Relaxed structures from a DFT study of B on Ga's site next to In on Ga's site in GaN (P63mc)

They can include metastable forms, forms that only their symmetry keeps from distorting, and reference structures, such as a clean host or a free molecule. Many lattices were held, and may come from another functional. Learned potentials proposed many of the starting structures, and made any amorphous part.

A supercell with the defect (1 B, 34 Ga, 1 In and 36 N atoms), relaxed in r2SCAN:
72
Lattice="-7.9599 2.7574 5.1846 7.9599 -2.7574 5.1846 4.7759 8.2721 5.1846" pbc="T T T"
N -0.018 1.825 1.955
Ga -1.615 0.911 2.599
Ga 1.57 0.877 2.558
N 6.328 -1.848 4.536
N 1.578 0.913 4.523
N -3.062 3.611 4.488
N 0.037 3.667 4.547
N -1.636 0.905 4.554
N 4.779 0.911 4.585
N 3.221 3.715 4.58
Ga 4.741 -0.941 5.182
Ga -3.249 1.825 5.181
Ga -0.018 1.825 5.181
Ga 3.173 1.846 5.19
Ga 6.393 1.815 5.184
Ga -1.554 4.58 5.187
Ga 1.608 4.609 5.191
Ga 4.837 4.628 5.191
Ga 3.251 7.354 5.183
N 6.353 7.356 6.86
N 4.74 -0.947 7.143
N -3.196 1.843 7.13
N -0.002 1.819 7.144
N 6.386 1.834 7.13
N -1.588 4.582 7.146
N 1.58 4.611 7.138
N 4.795 4.589 7.133
N 7.959 4.596 7.135
N -0.005 7.379 7.142
N 3.183 7.35 7.13
N 3.155 1.826 7.179
N -4.779 4.598 7.282
Ga 4.795 0.904 7.742
Ga 4.803 6.448 7.702
Ga 7.916 6.455 7.696
Ga 1.558 0.847 7.799
Ga -1.61 0.913 7.769
Ga 7.972 0.908 7.777
Ga -3.173 3.668 7.817
Ga 0.011 3.66 7.78
Ga 3.184 3.704 7.754
Ga 6.377 3.668 7.786
Ga 9.557 3.685 7.776
Ga -1.586 6.429 7.766
Ga -4.77 6.456 7.811
Ga 1.585 6.452 7.777
Ga -0.056 9.213 7.827
N 0.031 3.615 9.736
N 6.381 3.672 9.743
N 9.594 3.689 9.732
N 3.174 3.802 9.692
N -1.577 6.411 9.718
N 7.933 6.44 9.665
N 1.55 6.496 9.735
N 4.786 6.454 9.671
N 1.46 0.574 9.771
N -2.97 9.286 9.818
N -0.247 9.327 9.813
Ga 6.362 7.352 10.344
Ga -0.021 1.749 10.374
In 3.133 1.783 10.35
Ga 1.57 4.642 10.369
Ga 4.791 4.629 10.363
Ga 7.978 4.614 10.36
Ga 3.191 7.342 10.366
Ga -0.056 7.418 10.371
B -1.64 10.089 10.352
N 1.596 4.6 12.324
N 4.78 4.612 12.335
N 3.208 7.337 12.334
N 6.359 7.335 12.271
Ga 4.817 6.449 13.013

A supercell with the defect (1 B, 34 Ga, 1 In and 36 N atoms), relaxed in HSE06:
72
Lattice="-7.9599 2.7574 5.1846 7.9599 -2.7574 5.1846 4.7759 8.2721 5.1846" pbc="T T T"
N -0.018 1.825 1.955
Ga -1.615 0.91 2.598
Ga 1.571 0.878 2.556
N 6.329 -1.848 4.537
N 1.578 0.912 4.523
N -3.065 3.613 4.49
N 0.037 3.668 4.548
N -1.636 0.906 4.554
N 4.779 0.911 4.584
N 3.221 3.715 4.581
Ga 4.742 -0.941 5.181
Ga -3.247 1.828 5.181
Ga -0.017 1.825 5.18
Ga 3.173 1.846 5.188
Ga 6.391 1.815 5.184
Ga -1.554 4.58 5.186
Ga 1.608 4.609 5.19
Ga 4.838 4.629 5.191
Ga 3.251 7.356 5.183
N 6.354 7.355 6.861
N 4.74 -0.946 7.144
N -3.195 1.843 7.131
N -0.002 1.819 7.145
N 6.385 1.834 7.131
N -1.588 4.583 7.146
N 1.58 4.611 7.139
N 4.794 4.589 7.133
N 7.959 4.595 7.135
N -0.005 7.379 7.144
N 3.182 7.35 7.131
N 3.155 1.826 7.179
N -4.779 4.598 7.28
Ga 4.794 0.903 7.743
Ga 4.801 6.447 7.7
Ga 7.918 6.453 7.694
Ga 1.558 0.846 7.798
Ga -1.61 0.913 7.769
Ga 7.972 0.908 7.776
Ga -3.174 3.669 7.816
Ga 0.011 3.659 7.779
Ga 3.183 3.703 7.754
Ga 6.377 3.668 7.785
Ga 9.558 3.685 7.775
Ga -1.587 6.429 7.767
Ga -4.77 6.455 7.81
Ga 1.585 6.452 7.776
Ga -0.057 9.214 7.826
N 0.03 3.616 9.737
N 6.381 3.672 9.743
N 9.594 3.689 9.732
N 3.173 3.797 9.693
N -1.578 6.411 9.72
N 7.934 6.44 9.666
N 1.551 6.494 9.736
N 4.785 6.453 9.672
N 1.464 0.576 9.773
N -2.969 9.288 9.819
N -0.247 9.327 9.814
Ga 6.362 7.351 10.343
Ga -0.021 1.748 10.374
In 3.134 1.781 10.352
Ga 1.571 4.639 10.368
Ga 4.79 4.629 10.362
Ga 7.978 4.615 10.359
Ga 3.19 7.343 10.365
Ga -0.056 7.416 10.371
B -1.639 10.089 10.353
N 1.596 4.599 12.325
N 4.779 4.612 12.336
N 3.208 7.338 12.335
N 6.359 7.335 12.271
Ga 4.817 6.45 13.011

A supercell with the defect (1 B, 34 Ga, 1 In and 36 N atoms), relaxed in PBEsol:
72
Lattice="-7.9599 2.7574 5.1846 7.9599 -2.7574 5.1846 4.7759 8.2721 5.1846" pbc="T T T"
N -0.018 1.825 1.955
Ga -1.615 0.91 2.599
Ga 1.57 0.876 2.556
N 6.329 -1.848 4.536
N 1.578 0.913 4.521
N -3.062 3.611 4.487
N 0.037 3.668 4.547
N -1.637 0.905 4.554
N 4.779 0.911 4.584
N 3.221 3.715 4.58
Ga 4.741 -0.942 5.182
Ga -3.251 1.826 5.182
Ga -0.019 1.825 5.181
Ga 3.172 1.846 5.189
Ga 6.392 1.814 5.185
Ga -1.554 4.58 5.188
Ga 1.608 4.609 5.191
Ga 4.837 4.628 5.191
Ga 3.252 7.354 5.183
N 6.354 7.354 6.854
N 4.74 -0.947 7.144
N -3.195 1.843 7.13
N -0.002 1.819 7.144
N 6.385 1.834 7.13
N -1.588 4.583 7.146
N 1.58 4.611 7.138
N 4.795 4.588 7.132
N 7.959 4.595 7.135
N 3.183 7.35 7.13
N -0.005 7.38 7.143
N 3.155 1.826 7.177
N -4.779 4.598 7.283
Ga 4.794 0.904 7.741
Ga 4.803 6.447 7.702
Ga 7.917 6.454 7.696
Ga 1.559 0.848 7.801
Ga -1.61 0.913 7.769
Ga 7.972 0.908 7.777
Ga -3.173 3.668 7.817
Ga 0.011 3.66 7.78
Ga 3.184 3.704 7.753
Ga 6.377 3.668 7.786
Ga 9.558 3.685 7.776
Ga -1.586 6.429 7.767
Ga -4.77 6.456 7.81
Ga 1.585 6.452 7.777
Ga -0.057 9.214 7.829
N 0.031 3.615 9.736
N 6.382 3.672 9.743
N 9.595 3.689 9.732
N 3.174 3.803 9.691
N -1.576 6.411 9.718
N 7.933 6.44 9.665
N 1.551 6.496 9.735
N 4.786 6.453 9.671
N 1.46 0.571 9.772
N -2.966 9.288 9.82
N -0.253 9.329 9.816
Ga 6.362 7.352 10.344
Ga -0.02 1.749 10.374
In 3.132 1.783 10.351
Ga 1.569 4.64 10.369
Ga 4.792 4.629 10.364
Ga 7.978 4.615 10.361
Ga 3.191 7.342 10.366
Ga -0.056 7.418 10.371
B -1.638 10.086 10.355
N 1.595 4.599 12.325
N 4.78 4.613 12.335
N 3.209 7.337 12.334
N 6.359 7.335 12.271
Ga 4.817 6.45 13.014

A supercell with the defect (1 B, 34 Ga, 1 In and 36 N atoms), relaxed in RPBE:
72
Lattice="-7.9599 2.7574 5.1846 7.9599 -2.7574 5.1846 4.7759 8.2721 5.1846" pbc="T T T"
N -0.019 1.825 1.955
Ga -1.616 0.91 2.599
Ga 1.57 0.873 2.554
N 6.327 -1.848 4.535
N 1.577 0.913 4.52
N -3.062 3.612 4.486
N 0.038 3.667 4.548
N -1.64 0.905 4.555
N 4.778 0.911 4.587
N 3.222 3.717 4.581
Ga 4.74 -0.942 5.183
Ga -3.254 1.825 5.18
Ga -0.02 1.824 5.181
Ga 3.171 1.847 5.189
Ga 6.394 1.813 5.184
Ga -1.554 4.58 5.189
Ga 1.608 4.61 5.191
Ga 4.839 4.629 5.19
Ga 3.256 7.352 5.182
N 6.354 7.355 6.846
N 4.738 -0.948 7.145
N -3.196 1.843 7.13
N -0.001 1.819 7.144
N 6.386 1.834 7.13
N -1.588 4.582 7.146
N 1.579 4.612 7.139
N 4.796 4.587 7.133
N 7.96 4.595 7.135
N 3.183 7.349 7.13
N -0.004 7.381 7.143
N 3.152 1.827 7.179
N -4.779 4.598 7.283
Ga 4.793 0.905 7.739
Ga 4.805 6.448 7.7
Ga 7.914 6.456 7.694
Ga 1.558 0.848 7.803
Ga -1.611 0.912 7.768
Ga 7.972 0.907 7.777
Ga -3.173 3.668 7.817
Ga 0.011 3.659 7.78
Ga 3.184 3.704 7.753
Ga 6.378 3.667 7.787
Ga 9.558 3.686 7.776
Ga -1.585 6.429 7.765
Ga -4.77 6.457 7.81
Ga 1.586 6.452 7.778
Ga -0.057 9.214 7.833
N 0.033 3.612 9.737
N 6.383 3.672 9.746
N 9.596 3.69 9.732
N 3.174 3.805 9.692
N -1.575 6.408 9.717
N 7.932 6.441 9.661
N 1.549 6.499 9.736
N 4.786 6.454 9.668
N 1.459 0.565 9.774
N -2.96 9.289 9.823
N -0.259 9.333 9.819
In 3.129 1.784 10.349
Ga 6.362 7.352 10.343
Ga -0.019 1.747 10.373
Ga 1.568 4.643 10.369
Ga 4.793 4.63 10.365
Ga 7.98 4.616 10.361
Ga 3.192 7.341 10.367
Ga -0.056 7.421 10.371
B -1.638 10.086 10.356
N 1.595 4.599 12.325
N 4.78 4.614 12.336
N 3.211 7.335 12.335
N 6.359 7.335 12.269
Ga 4.818 6.449 13.018
